Simulation summary

[r²SCAN] LiNaRaS4Sn (I-4): electron effective mass m* = 0.40 m₀
[GGA-PBEsol] Cd5Mg2Se2Te5 (R3m): electron effective mass m* = 0.10 m₀
[GGA-PBEsol] Li2MgCl2Br2 (Cmmm): electron effective mass m* = 0.33 m₀
[DFT-LDA] AuCa2ClO2 (R-3m): electron effective mass m* = 0.49 m₀
[r²SCAN] AsBa4N2PZn2 (Pm): electron effective mass m* = 0.74 m₀
[N12] Ag2ZnSiS4 (Pc): electron effective mass m* = 0.23 m₀
[r2SCAN+D3(BJ)] C2N2 (Pbca): electron effective mass m* = 2.10 m₀
[r²SCAN] FLaNb2NiO7 (P4/mmm): electron effective mass m* = 4.46 m₀
[rVV10] Ca2CdZnO2S2 (P3m1): electron effective mass m* = 0.27 m₀
[HSE] ordered Ba0.5Sr0.5PbSe2 (P2/m): electron effective mass m* = 0.24 m₀
[BLYP+D3] K3SbO4 (P-43n), -1.5% biaxial strain in the (001) plane: electron effective mass m* = 0.49 m₀
[HSE] CGa2S (P-4m2): electron effective mass m* = 0.26 m₀
[WC] RuFeP4 (P2/m), -1% biaxial strain in the (001) plane (remark: doubtful: the gap is so narrow that the bands may be inverted): electron effective mass m* = 1.15 m₀
[DFT-LDA] Mg2Zn3S2Te3 (R3m): electron effective mass m* = 0.16 m₀
[GGA-PBEsol] ordered Ga0.875Al0.125N (Cm), under 8 GPa pressure: electron effective mass m* = 0.21 m₀
[DFT-LDA] CrO12W3 (Cm): electron effective mass m* = 0.46 m₀
[GGA-PBEsol] As3Ga6InP4 (R3m): electron effective mass m* = 0.06 m₀
[r²SCAN] Pb7SSe4Te2 (R-3m), -0.8% uniaxial strain along [11-20]: electron effective mass m* = 0.15 m₀
[r2SCAN+rVV10] LiRhSe2 (P-3m1) (remark: doubtful): electron effective mass m* = 0.53 m₀
[GGA-PBEsol] IrSbP (P21/c), -0.8% biaxial strain in the (001) plane (remark: doubtful): electron effective mass m* = 0.47 m₀
[GLLB-SC] Y6WS12 (R-3), -1.6% biaxial strain in the (0001) plane: electron effective mass m* = 0.88 m₀
[OFR2] C7H7ClO4 (P-1), at 0.5 GPa (remark: doubtful): electron effective mass m* = 6.64 m₀
[rVV10] C24H15F6O8BiS8 (P-1): electron effective mass m* = 2.50 m₀
[r²SCAN] CdPb3S2Se2 (R3m) (remark: doubtful): electron effective mass m* = 0.18 m₀